Formula	Case	Method	Remark	Threshold recoil energy [eV]	Ratio of the threshold recoil energy to the frozen-atom removal energy
initially bare Si(100), with buckled dimers (p(2×2)), then modified (added HF: 1.7 per nm²)	recoil ejection of H from the surface, kick along the outward normal to the H atom, which has 1 H-Si bond to the surface and lies 0.07 Å below the highest atom, 1.18 nm² cell at 0 K	r2SCAN molecular dynamics	this method missed its lab check on differences between elements' cohesive energies	3.58	1.03
β-Si3N4(0001) with 6.0 NH2 and 6.0 NH per nm², then modified (added HCl: 0.7 per nm²)	recoil ejection of Cl from the surface, kick along the outward normal to the Cl atom, which has no covalent bonds to the surface and is outermost, 1.50 nm² cell at 0 K	r2SCAN molecular dynamics	not checked against measurements; it's an ion on the surface but leaves neutral, so this includes moving an electron	5.67	1.04